Computed values

rhombohedral TaNb2Se3 (tantalum niobium selenide) in R32
functional: WC
density of states within about 0.4 eV of the Fermi level: 0.710 states/eV per atom
highest zone-centre vibration of the computed cell: 259.7 cm⁻¹